| formula | case | functional | remark | result |
|---|---|---|---|---|
| chlorine-covered α-cristobalite SiO₂(101) at 4.9 Cl atoms/nm² | etch step (*O)3SiCl + HF(g) + H2O(g) → (*O)3SiF + HCl(g) + H2O(g) (HF replacing Cl, with H2O as the proton's relay), 1.63 nm² surface cell | HSE06-D3(BJ)//r2SCAN+rVV10 with a CCSD(T) cluster correction | r2SCAN+rVV10 missed its lab check on barriers; a higher saddle may lie on the way | activation barrier (from the adsorbed state) 0.99 eV; transition-state energy (relative to the separated reactants) 0.34 eV; reverse barrier (from the adsorbed products) 1.35 eV |
| Si(100)-(2×1) passivated with one F per dimer atom (two per dimer) | etch step F2(g) → F (on a further Si) + F (on its neighbour Si and a further Si), with the surface's Si-Si parted (the first reaction of F2 near the Ge-Si back bond of (*Si)2GeF2; once the site has reacted with 1 F2; Ge in place of the reacting Si atom), 1.18 nm² surface cell | HSE06-D3(BJ)//r2SCAN+rVV10 | r2SCAN+rVV10 missed its lab check on barriers; another bond may react more easily; the saddle may be that of another motion | activation barrier (from the adsorbed state) 0.03 eV; transition-state energy (relative to the separated reactants) 0.02 eV; reverse barrier 5.36 eV; overall barrier (largest rise from any state to a later one) 0.03 eV |
| Si₀.₅Ge₀.₅(100)-(2×1) with one H per dimer atom | etch step (*Si)GeF3 + HF(g) → *SiH + GeF4(g) (HF breaking the last Ge-Si back bond; once the site has reacted with 2 HF), starting geometry around one Ge atom: Ge-F bonds of 1.72, 1.74 and 1.74 Å, Ge-Si bond of 2.39 Å, in a cell of 1.22 nm² | ωB97M-V//r2SCAN+rVV10 | r2SCAN+rVV10 missed its lab check on barriers; a lower path may exist; one random arrangement of the alloy | activation barrier (from the adsorbed state) 2.33 eV; transition-state energy (relative to the separated reactants) 1.94 eV; reverse barrier (from the adsorbed products) 2.02 eV |